According to r²SCAN, K₂Cm₂Ti₃O₁₀ in I4/mmm has an avg. Bader charge (K) of 0.84 e, a mean net atomic charge of curium from Bader analysis of 2.17 e, an avg. Bader charge (Ti) of 2.31 e and an avg. Bader charge (O) of -1.29 e.

According to r²SCAN, MgCrIn₅ in P4/mmm has an avg. Bader charge (Mg) of 1.53 e, an avg. Bader charge (Cr) of 0.37 e and an avg. Bader charge (In) of -0.38 e.